Calculated properties

| Compound | Space group | System | Theory | Remark | Result |
|---|---|---|---|---|---|
| theta-aluminum oxide | C2/m | hafnium–magnesium defect pair (Hf_Al–Mg_Al), charge +1, spin 1/2, on the Al site with 6 O at a mean 1.93 Å and the Al site with 6 O at a mean 1.93 Å, about C1 symmetry, nucleus: O with 3 Al at 1.77 to 1.87 Å, 2.6 Å from the atom with the most spin | r2SCAN on HSE06 geometries | HSE06, which gave the structure, may spread the hole too far | quadrupole coupling eQVzz/h of ¹⁷O 3.16 MHz; net spin on the atom (in its Voronoi cell) 0.083 electrons |
| rearranged form of bare β-Si3N4(0001), after replacing 2 N by 3 O at 5.3 places per nm² | - | surface area of 1.50 nm² per cell | rev-vdW-DF2//r2SCAN+rVV10 | a rebuilt layer, which a real surface needn't reach; the slab may be too thin | shift of the vacuum level from the unmodified surface (against the potential deep in the slab) 0.29 eV |